When orthorhombic Zn2Cd2BeS5 (Imm2) is calculated with PBEsol, the electron effective mass m* is 0.18 m₀. When Sc2NiAl (Pmm2) is calculated with SCAN+rVV10, the formation energy is -0.45 eV atom⁻¹. When LiCaP (P4/nmm) is calculated with PBEsol, the average volume per atom is 18.7 Å3/atom. We ran r2SCAN on Rb2CaCdF6 (Fm-3m) and found that its softest optical mode frequency at q = 0 (negative if unstable) is -49.14 1/cm, its average high-frequency dielectric constant is 2.169, its static refractive index n(0) averaged over directions is 1.473 and its birefringence n∥ − n⊥ relative to the optic axis is 0.000. We ran r2SCAN on ullmannite-type BiIrSe (fixed IrBiS cell) and found that its theoretical VBM–CBM gap is 0.99 eV. We ran PBEsol on rhombohedral NiRaBr6 (R-3m) and found that its D(E) averaged from about 0.2 eV below to about 0.2 eV above EF is 0.411 states/eV per atom. When Cu2HgPbS4 (I-42m) (+2% biaxial strain in the (001) plane, other dimensions held) is calculated with HSE06 (remark: without LO-TO splitting), the highest-frequency Γ mode without LO–TO splitting is 301 1/cm. When orthorhombic NbScO4 (Cmc21) is calculated with r2SCAN+rVV10, the average volume per atom is 12.5 Å3/atom.